[optB86b-vdW on r2SCAN geometries] cubic intermetallic ScAl in No. 221, Na_{Al}, rich limits set by the pure elements or spontaneous vacancies, ignoring other compounds (remark: not checked against measurements): solution energy (Sc-rich, Na from bulk Na) = 0.86 eV, solution energy (Al-rich, Na from bulk Na) = 1.81 eV
[optB86b-vdW on r2SCAN geometries] cubic intermetallic OsAl in No. 221, Rh_{Al}, rich limits set by the pure elements or spontaneous vacancies, ignoring other compounds (remark: not checked against measurements): solution energy (Os-rich, Rh from bulk Rh) = 1.18 eV, solution energy (Al-rich, Rh from bulk Rh) = 1.91 eV
[HSE06 on r2SCAN geometries] amorphous SrTiO₃ with one added Ir atom, charge 0, mean over cells' lowest sites (remark: not checked against measurements; a learned potential made the glass): solution energy (against a free Ir atom) = -3.07 eV
[optB86b-vdW on r2SCAN geometries] hexagonal tungsten carbide (WC) in No. 187, Ge_{W}, rich limits set by the pure elements or spontaneous vacancies, ignoring other compounds (remark: not checked against measurements): solution energy (W-rich, Ge from bulk Ge) = 5.47 eV, solution energy (C-rich, Ge from bulk Ge) = 4.98 eV